YIn2N3 (P-3m1) was studied in r²SCAN, where its lowest optical phonon at the zone centre (negative if imaginary) equals 101.2 cm⁻¹, its mean electronic relative permittivity equals 8.425 and its long-wavelength refractive index (mean over directions) equals 2.903.
Sb5GaN4As2 (P31m) (same cell size and shape as In5GaN4As2) was studied in GGA-PBEsol, where its lowest optical phonon at the zone centre (negative if imaginary) equals -81.56 cm⁻¹.
MoOS (F-43m) (+1.8% [001]/[110] shear strain) was studied in GGA-PBE, where its lowest optical phonon at the zone centre (negative if imaginary) equals 237.2 cm⁻¹.
hexagonal lanthanum oxysulfide ((11-20) in-plane biaxial strain of +1.2%) was studied in PET-OMat-S (machine-learned potential), where its lowest optical phonon at the zone centre (negative if imaginary) equals 94.88 cm⁻¹.
Within AM05, a 2D sheet of InBCO is found to have a lowest optical phonon at the zone centre (negative if imaginary) of 72.60 cm⁻¹.
Within MACE-MPA-0 (machine-learned potential), NbTi2Al6 (C222) is found to have a lowest optical phonon at the zone centre (negative if imaginary) of -69.17 cm⁻¹.
Within GGA-PBE, WSi2 (tungsten disilicide) (P6422) (same cell size and shape as CrSi2) is found to have a lowest optical phonon at the zone centre (negative if imaginary) of 165.8 cm⁻¹.
Within GFN1-xTB (tight binding), TaSi5Ge6 (C2) is found to have a lowest optical phonon at the zone centre (negative if imaginary) of 50.42 cm⁻¹.
Within PBE+D3(BJ), Al2O3 (R-3) (-1% uniaxial strain along [0001]) is found to have a lowest optical phonon at the zone centre (negative if imaginary) of 274.3 cm⁻¹, a mean electronic relative permittivity of 3.154, a long-wavelength refractive index (mean over directions) of 1.776 and a birefringence (extraordinary less ordinary index) of -0.048. Measurements on unstrained Al2O3 (corundum, R-3c) find a size of the birefringence of 0.008 (ruby and sapphire varieties). Measurements on unstrained Al2O3 (phase not stated) find an electronic permittivity of 3.1 (from n squared) and a refractive index of 1.8 (rounded).
Within LDA+U+SOC, half-Heusler TiCoSb (F-43m) (at 6 GPa) is found to have a lowest optical phonon at the zone centre (negative if imaginary) of 259.6 cm⁻¹.
Hg2SSe (P3m1) was studied in revPBE+D3(BJ), where its lowest optical phonon at the zone centre (negative if imaginary) equals 11.39 cm⁻¹.
Within PET-OMat-S (machine-learned potential), HfNbTi2O8 (C222) is found to have a lowest optical phonon at the zone centre (negative if imaginary) of 98.40 cm⁻¹.
SrAl2NbO6 (P-3m1) was studied in MACE-MPA-0 (machine-learned potential), where its lowest optical phonon at the zone centre (negative if imaginary) equals 95.86 cm⁻¹.
NaLiTe (P4/nmm) was studied in PET-OMAD-S (machine-learned potential), where its lowest optical phonon at the zone centre (negative if imaginary) equals 68.48 cm⁻¹.
Within PET-OMAD-S (machine-learned potential), Zr6GaAl5 (C2/m) is found to have a lowest optical phonon at the zone centre (negative if imaginary) of 61.30 cm⁻¹.
Within PET-OMat-S (machine-learned potential), GaAlN2 (P3m1) ((0001) in-plane biaxial strain of +2%) is found to have a lowest optical phonon at the zone centre (negative if imaginary) of 187.3 cm⁻¹.
Within PET-OMat-S (machine-learned potential), ZrMoN2 (R-3m) is found to have a lowest optical phonon at the zone centre (negative if imaginary) of 95.80 cm⁻¹.
hexagonal close-packed silver ((0001) biaxial strain, ε_∥ = -3%, ε_⊥ = 0) was studied in revPBE+D3(BJ), where its lowest optical phonon at the zone centre (negative if imaginary) equals 78.78 cm⁻¹.
W2MoReSe8 (Pmm2) was studied in GFN1-xTB (tight binding) (remark: doubtful: it relaxed to a cell whose proportions differ from the given one's by over 8%), where its lowest optical phonon at the zone centre (negative if imaginary) equals 18.70 cm⁻¹.
MgZr2N3I (P4/mmm) was studied in GGA-PBEsol, where its lowest optical phonon at the zone centre (negative if imaginary) equals 34.56 cm⁻¹.
Hg2Zn4Se3Te3 (P3m1) was studied in Stillinger-Weber (force field), where its lowest optical phonon at the zone centre (negative if imaginary) equals 25.14 cm⁻¹.
Within GGA-PBEsol, CaMg2Bi2 (P-3m1) (-3% uniaxial deformation along [11-20]) is found to have a lowest optical phonon at the zone centre (negative if imaginary) of 56.31 cm⁻¹.
InGa3Al2N6 (P-4m2) ((110) in-plane biaxial strain of -1.5%) was studied in PET-OMat-S (machine-learned potential), where its lowest optical phonon at the zone centre (negative if imaginary) equals 93.52 cm⁻¹.
HfSn2SiO8 (P2/m) was studied in SevenNet-l3i5 (machine-learned potential), where its lowest optical phonon at the zone centre (negative if imaginary) equals 87.73 cm⁻¹.